First-principles data

## gallium(III) arsenide, Cl replacing As, charge q = 0, with off-site relaxation of Cl, n_def = 1×10²⁰ cm⁻³
r2SCAN + T-matrix and Boltzmann transport results
remark: this method missed its lab check; rough, as an atom is too loosely held to be harmonic
mean phonon-defect scattering rate (0.5 THz): 1.1 ns⁻¹
mean phonon-defect scattering rate (1 THz): 120 ns⁻¹
mean phonon-defect scattering rate (1.5 THz): 77 ns⁻¹
mean phonon-defect scattering rate (2 THz): 92 ns⁻¹
mean phonon-defect scattering rate (3 THz): 89 ns⁻¹
mean phonon-defect scattering rate (4 THz): 170 ns⁻¹

## aluminum nitride, As replacing Al, 1×10²⁰ cm⁻³ of defects in the +2 charge state, neglecting phonon-carrier scattering
PBEsol (partly with r2SCAN force constants) + T-matrix and Boltzmann transport results
remark: the same calculation in r2SCAN missed its lab check on dopants that give free carriers; the defect's scattering is probably a little low
mean phonon-defect scattering rate (2 THz): 0.57 ns⁻¹
mean phonon-defect scattering rate (3 THz): 3.6 ns⁻¹
mean phonon-defect scattering rate (4 THz): 15 ns⁻¹
mean phonon-defect scattering rate (6 THz): 110 ns⁻¹
mean phonon-defect scattering rate (8 THz): 77 ns⁻¹
mean phonon-defect scattering rate (12 THz): 79 ns⁻¹

## beta-Ga2O3 (space group C2/m), Li on Ga's site, tetrahedral Ga site, charge -2, no free-carrier scattering, 1e20 defects/cm³
HSE06 (partly with r2SCAN force constants) + T-matrix and Boltzmann transport results
remark: the same calculation in r2SCAN missed its lab check on dopants that give free carriers; the defect's scattering is probably a little low; the change in the bonds probably reaches beyond the atoms calculated
mean phonon-defect scattering rate (1.5 THz): 1.4 ns⁻¹
mean phonon-defect scattering rate (2 THz): 4.6 ns⁻¹
mean phonon-defect scattering rate (3 THz): 20 ns⁻¹
mean phonon-defect scattering rate (4 THz): 69 ns⁻¹
mean phonon-defect scattering rate (6 THz): 110 ns⁻¹

## 3C-silicon carbide (space group F-43m), Cr replacing C, q = +1, spin moment 3 μB, Cr relaxed off-site into an interstitial-vacancy-like configuration, defect density 1e20 cm⁻³, without phonon-carrier scattering
r2SCAN + T-matrix and Boltzmann transport results
remark: this method missed its lab check on dopants that give free carriers; the defect's scattering is probably a little low; leaves out scattering by the defect's spin or reorientation
mean phonon-defect scattering rate (2 THz): 0.72 ns⁻¹
mean phonon-defect scattering rate (3 THz): 7.1 ns⁻¹
mean phonon-defect scattering rate (4 THz): 180 ns⁻¹
mean phonon-defect scattering rate (6 THz): 140 ns⁻¹
mean phonon-defect scattering rate (8 THz): 230 ns⁻¹
mean phonon-defect scattering rate (12 THz): 150 ns⁻¹